| Formula | Symmetry | System | Theory | Remark | Result |
|---|---|---|---|---|---|
| CaF2-type nickel disilicide | - | (110) surface, d<sub>slab</sub> = 9.6 Å | DFT-PBE | - | mean distance to the nearest neighbour 2.323 Å; distance between the film's outermost nuclei 7.778 Å; shortest distance between two atoms 2.283 Å |
| monoclinic ordered CoGe<sub>0.5</sub>Si<sub>0.5</sub> | P2<sub>1</sub>, no. 4 | (100) surface, d<sub>slab</sub> = 8.9 Å | optB88-vdW | doubtful: it includes the strain energy of another functional's geometry | surface energy 1.5 J/m² |